3C-SiC in F-43m, aluminum on the carbon site, net charge +3 e, 2 unpaired e⁻, Al relaxed off-site as in an interstitial-vacancy complex by r²SCAN → on-site force constant of Al (softest direction) 11.9 eV/Å², on-site force constant of Al (intermediate direction) 21.1 eV/Å², on-site force constant of Al (stiffest direction) 21.1 eV/Å²
zinc-blende AlP in F-43m by GGA-PBEsol → on-site force constant of Al (in any direction) 10.8 eV/Å²
diamond (C), interstitial aluminum, defect charge of -1 by HSE (remark: from a small supercell, whose images affect the defect strongly) → on-site force constant of Al (softest direction) 26.0 eV/Å², on-site force constant of Al (intermediate direction) 36.7 eV/Å², on-site force constant of Al (stiffest direction) 43.3 eV/Å²
zinc-blende BP in F-43m, aluminum on the boron site, zero net charge by r²SCAN → on-site force constant of Al (in any direction) 20.7 eV/Å²
bixbyite In₂O₃, interstitial aluminum, defect charge of +3 by HSE → on-site force constant of Al (softest direction) 28.7 eV/Å², on-site force constant of Al (intermediate direction) 32.7 eV/Å², on-site force constant of Al (stiffest direction) 34.1 eV/Å²
MgO, interstitial aluminum, defect charge of +3 by GGA-PBEsol → on-site force constant of Al (in any direction) 38.8 eV/Å²
InAs, aluminum on the indium site, zero net charge by r²SCAN (remark: the host's gap nearly or wholly closes in this functional) → on-site force constant of Al (in any direction) 8.5 eV/Å²
zinc-blende BAs, aluminum on the boron site, zero net charge by r²SCAN → on-site force constant of Al (in any direction) 18.1 eV/Å²
GaN, aluminum on the gallium site, zero net charge by r²SCAN → on-site force constant of Al (softest direction) 20.3 eV/Å², on-site force constant of Al (intermediate direction) 21.6 eV/Å², on-site force constant of Al (stiffest direction) 21.6 eV/Å²
α-Ga₂O₃ in R-3c, aluminum on the gallium site, zero net charge by HSE → on-site force constant of Al (softest direction) 16.1 eV/Å², on-site force constant of Al (intermediate direction) 18.5 eV/Å², on-site force constant of Al (stiffest direction) 18.5 eV/Å²